Computed values

Ga4AlN2As3 in R3m by LDA => volume 17.5 Å³ per atom
AgAl2S3I in Cm, #8 by r2SCAN => formation energy -1.00 eV per atom
Ru3Pd3Al5Ge in Cmm2, #35 by PET-OMAD-S (machine-learned potential) => lowest optical phonon at the zone centre (negative if imaginary) 78.61 cm⁻¹
Sr2Cr3O5 in Cmmm, #65 by r2SCAN => formation energy -2.32 eV per atom
RuCu3Al4 in Cmmm, #65 by r2SCAN => formation energy -0.41 eV per atom
Zr5BSn3 in P63/mcm, #193 by SevenNet-0 (machine-learned potential) => volume 20.7 Å³ per atom
C2N2 in Pbca, +2% biaxial strain in the (001) plane by PET-OMat-S+D3(BJ) (machine-learned potential) => volume 18.6 Å³ per atom
ordered Cd0.75Hg0.25S in Amm2, #38, +1.5% (010) biaxial strain, out-of-plane dimension fixed by DD-PBE0 => theoretical band gap 1.52 eV